Simulation summary

formula  symmetry  case  method  result
LiNi2P2 (lithium nickel phosphide)  I4/mmm  (001) biaxial strain, ε = +3%  r2SCAN+rVV10  density of states within about 0.2 eV of the Fermi level 0.483 states/eV per atom
intermetallic LaCu4In2  I4/mmm  -  PBEsol  density of states within about 0.2 eV of the Fermi level 0.354 states/eV per atom
TiZrSnC (titanium zirconium tin carbide)  P63mc  -  PBEsol  density of states within about 0.2 eV of the Fermi level 0.440 states/eV per atom; shear modulus (Hill average) 94.16 GPa; Young's modulus (Hill average) 231.4 GPa; elastic constant C11 258.4 GPa; elastic constant C12 70.04 GPa; elastic constant C13 90.17 GPa
ReSi  P213  -  HSE06  density of states within about 0.2 eV of the Fermi level 0.450 states/eV per atom
intermetallic ScPd2Ag  P4/mmm  -  r2SCAN  density of states within about 0.2 eV of the Fermi level 0.384 states/eV per atom; mean Fermi velocity 2.460 10⁵ m/s
PdCu  R-3m  -  LDA  density of states within about 0.2 eV of the Fermi level 0.469 states/eV per atom; mean Fermi velocity 6.234 10⁵ m/s; Drude plasma energy (mean over directions) 6.562 eV; Drude plasma energy (in the basal plane) 6.918 eV; Drude plasma energy (along c) 5.785 eV; resistivity times mean free path, ρλ (mean over directions) 8.314 10⁻¹⁶ Ω m²
GaGe2SbSe5  P3m1  -  optPBE-vdW  density of states within about 0.2 eV of the Fermi level 0.319 states/eV per atom
intermetallic TiWPtAl3  Amm2  -1% uniaxial deformation along [010]  HSE06  density of states within about 0.2 eV of the Fermi level 0.202 states/eV per atom; energy relative to the unstrained cell 0.649 meV/atom; uniaxial stress, positive in tension -1.517 GPa